| compound | space group | theory | result |
|---|---|---|---|
| Cd$_{3}$TeSe$_{2}$ | Cc | the study of doping limits (r²SCAN+rVV10, against HSE06's band edges) | depth of the n-type pinning level below the bottom of the conduction band -0.683 eV; p-type doping limit relative to the valence band maximum -0.09 eV |
| ZrGeTe4 | Cmc21 | the study of doping limits (r²SCAN+rVV10, against HSE06's band edges) | depth of the n-type pinning level below the bottom of the conduction band -0.31 eV; p-type doping limit relative to the valence band maximum -0.62 eV |
| α-Ge | - | the study of doping limits (r²SCAN, against HSE06's band edges) | depth of the n-type pinning level below the bottom of the conduction band -0.43 eV; p-type doping limit relative to the valence band maximum -1.67 eV |
| Ag$_{2}$In$_{2}$TeSe$_{3}$ | C2 | the study of doping limits (r²SCAN+rVV10, against HSE06's band edges) | depth of the n-type pinning level below the bottom of the conduction band -0.04 eV; p-type doping limit relative to the valence band maximum 0.13 eV; higher of the two doping limits, each measured into the gap from its band edge 0.13 eV |
| Bi$_{3}$O$_{2}$S$_{3}$ | I4/mmm | the study of doping limits (r²SCAN+rVV10, against HSE06's band edges) | depth of the n-type pinning level below the bottom of the conduction band 0.07 eV; p-type doping limit relative to the valence band maximum 0.28 eV |
| ZnAl$_{2}$Se$_{4}$ | I$\bar{4}$ | the study of doping limits (r²SCAN, against HSE06's band edges) | depth of the n-type pinning level below the bottom of the conduction band 0.41 eV; p-type doping limit relative to the valence band maximum 0.88 eV; higher of the two doping limits, each measured into the gap from its band edge 0.88 eV |
| Bi$_{2}$WO$_{6}$ | Aea2 | the study of doping limits (r²SCAN, against HSE06's band edges) | depth of the n-type pinning level below the bottom of the conduction band -0.06 eV; p-type doping limit relative to the valence band maximum 1.29 eV |
| AgAlTeS | Cc | the study of doping limits (r²SCAN, against HSE06's band edges) | depth of the n-type pinning level below the bottom of the conduction band 1.05 eV; p-type doping limit relative to the valence band maximum 0.09 eV; min(n-type doping limit below CBM, p-type doping limit above VBM) 0.09 eV |
| GaSi$_{3}$C$_{3}$N | Pm | the study of doping limits (r²SCAN, against HSE06's band edges) | depth of the n-type pinning level below the bottom of the conduction band 0.86 eV; p-type doping limit relative to the valence band maximum 1.59 eV |
| Ba2ZnAs2 | Ibam | the study of doping limits (r²SCAN+rVV10, against HSE06's band edges) | depth of the n-type pinning level below the bottom of the conduction band 0.19 eV; p-type doping limit relative to the valence band maximum -0.34 eV |
| pyrochlore Ho$_{2}$Ge$_{2}$O$_{7}$ | - | the study of doping limits (r²SCAN, against HSE06's band edges) | depth of the n-type pinning level below the bottom of the conduction band 0.85 eV; p-type doping limit relative to the valence band maximum 1.30 eV |
| LT-TiPtGe | - | the study of doping limits (r²SCAN, against HSE06's band edges) | depth of the n-type pinning level below the bottom of the conduction band 0.02 eV; p-type doping limit relative to the valence band maximum -0.31 eV; min(n-type doping limit below CBM, p-type doping limit above VBM) -0.31 eV |
| wolframite InTaO$_{4}$ | - | the study of doping limits (r²SCAN, against HSE06's band edges) | depth of the n-type pinning level below the bottom of the conduction band 0.59 eV; p-type doping limit relative to the valence band maximum 2.03 eV |
| β-MoSi2 | P6222 | the study of doping limits (r²SCAN, against HSE06's band edges) | depth of the n-type pinning level below the bottom of the conduction band 0.261 eV; p-type doping limit relative to the valence band maximum -1.76 eV |
| CuInSiTe$_{4}$ | I$\bar{4}$ | the study of doping limits (r²SCAN+rVV10, against HSE06's band edges) | depth of the n-type pinning level below the bottom of the conduction band 0.94 eV; p-type doping limit relative to the valence band maximum 0.26 eV; min(n-type doping limit below CBM, p-type doping limit above VBM) 0.26 eV |
| AgCuHgSnS$_{4}$ | I$\bar{4}$ | the study of doping limits (r²SCAN, against HSE06's band edges) | depth of the n-type pinning level below the bottom of the conduction band -0.09 eV; p-type doping limit relative to the valence band maximum 0.45 eV |